First-principles data

Crystal & Symmetry & Case & Functional & Remark & Result & experiment \\
\hline
trigonal ZrSnS₃Se & P3m1 & neutral S vacancy (site 3 of 3), 24-atom supercell, referenced to the pure elements & DFT-LDA & doubtful: it includes the strain energy of another functional's geometry & formation enthalpy 1.91 eV & - \\
Sb4Se3Te3 & Cm & sheet, 2 layers & PBE+D3(BJ) & doubtful & electron affinity χ 4.85 eV & - \\
BaTe2O6 & Cmcm & - & r2SCAN+D4 & doubtful: it includes the strain energy of another functional's geometry & formation energy -1.73 eV/atom & - \\
K2SnO3 & Pnma & neutral Sn vacancy, 24-atom cell & GGA-PBEsol & - & theoretical largest energy gap near the Fermi level 1.237 eV; theoretical gap between the highest occupied and lowest unoccupied levels 0.000 eV & - \\
(0 0 1) rock-salt aluminum arsenide surface & Fm3̄m & 7.9 Å slab & LDA (VWN) & - & DOS within ~0.2 eV of E_F 0.546 states/eV per atom & - \\
HfZrO4 & P-4m2 & neutral Zr interstitial, 24-atom cell, from the pure elements & GGA-PBE & doubtful: it includes the strain energy of another functional's geometry & formation enthalpy 4.44 eV & - \\
(112̄0) trigonal Zn₄S₃Se surface & P3m1 & 3.8 Å slab & DFT-LDA & - & theoretical band gap 2.99 eV & - \\
SiGe & R3m & - & HSE06@PBE & - & theoretical band gap 0.97 eV & Si0.5Ge0.5 (alloy, amorphous): optical gap = 1.45 eV (film, hydrogenated a-Si,Ge:H, about 50 at.% Ge, glow discharge, Tauc plot) \\
SbScSe2Te & R3m & As substituting for Te, 1 in 7 & DFT-LDA & - & theoretical largest energy gap near the Fermi level 0.327 eV; theoretical gap between the highest occupied and lowest unoccupied levels 0.000 eV & - \\
Pb5S3Te2 & R-3m & - & GGA-PBEsol & doubtful & harmonic average of the effective mass of holes over crystal directions 0.106 m₀ & - \\
(0 1 0) monoclinic In₂Al₂PAs₃ surface & Cm & 10.2 Å slab & DFT-LDA & - & ionization energy 5.35 eV & - \\
rutile titanium dioxide & P4₂/mnm & Ge dopant on a Ti site, 1 in every 8 substituted & GFN1-xTB (tight binding) & - & theoretical largest energy gap near the Fermi level 1.715 eV; theoretical gap between the highest occupied and lowest unoccupied levels 1.715 eV & undoped TiO2 (rutile, P42/mnm): band gap = 3.01 eV \\